Computed values

When AlBa2S6U (space group Fm-3m) is calculated with r2SCAN, the average QTAIM charge of Ba is 1.57 e, the average QTAIM charge of Al is 2.39 e, the average QTAIM charge of U is 2.13 e and the average QTAIM charge of S is -1.28 e.

We ran r2SCAN on Ni2RhSn (space group C2/m) and found that its Sn 5p PDOS per atom integrated over occupied states is 2.9 and its EF-referenced center of mass of the occupied Sn 5p partial DOS is -4.40 eV.

When MgCu2Zn3 (space group P63/mmc) is calculated with r2SCAN, the ε1 at 633 nm is -17 and the Im(ε) at 633 nm is 19.

We ran r2SCAN+rVV10 on AlTe8Ti4 (space group F-43m) and found that its ΔE to next VB (same spin) is 0.00 eV.

We ran r2SCAN on CsF4H2Tl (space group I422) and found that its H 1s PDOS per atom integrated over occupied states is 0.3, its VBM-referenced center of mass of the occupied H 1s partial DOS is -5.88 eV, its F 2p PDOS per atom integrated over occupied states is 5.7 and its VBM-referenced center of mass of the occupied F 2p partial DOS is -2.18 eV.

When Cs3Cr2Se4 (space group C2/c) is calculated with r2SCAN+rVV10, the Cs 5p PDOS per atom integrated over occupied states is 6.0, the EF-referenced center of mass of the occupied Cs 5p partial DOS is -9.42 eV, the Cr 3d PDOS per atom integrated over occupied states is 4.8, the EF-referenced center of mass of the occupied Cr 3d partial DOS is -2.26 eV, the Se 4p PDOS per atom integrated over occupied states is 5.0 and the EF-referenced center of mass of the occupied Se 4p partial DOS is -2.94 eV.

We ran r2SCAN+rVV10 on Br11Sb (space group P-1) and found that its shortest Br–Br bond length is 2.45 Å and its Sb–Br nearest-neighbor distance is 2.54 Å.

When GaInS2Te2Zn (space group C2) is calculated with r2SCAN+rVV10, the conduction-band effective mass along a is 0.22 mₑ, the effective mass of electrons along the ab-plane normal is 0.28 mₑ and the me* along b is 0.29 mₑ.

We ran r2SCAN on Cu2P4Sr3 (space group C2/m) and found that its enthalpy of formation is -0.91 eV/atom.

When FeIrMgO6 (space group P-31c) is calculated with r2SCAN+U, the spontaneous magnetization is 0.38 T and the spin polarization P at the Fermi energy is -85 %.

When Ac2FeO7Sb (space group Imma) is calculated with r2SCAN+U, the EFG Vzz (Fe) is -6.16 ×10²¹ V/m², the quadrupole asymmetry parameter for iron is 0.16, the EFG Vzz (Sb) is 12.8 ×10²¹ V/m², the quadrupole asymmetry parameter for antimony is 0.16, the magnitude of CQ(Sb) is 168 MHz and the highest ν_NQR(Sb) is 50.2 MHz.

When double perovskite IrNiO6Sr2 (space group P21/c) is calculated with r2SCAN+U, the EFG Vzz (Sr) is 3.49 ×10²¹ V/m², the quadrupole asymmetry parameter for strontium is 0.98, the magnitude of CQ(Sr) is 25.8 MHz, the highest ν_NQR(Sr) is 3.94 MHz, the EFG Vzz (Ni) is 0.183 ×10²¹ V/m² and the quadrupole asymmetry parameter for nickel is 0.77.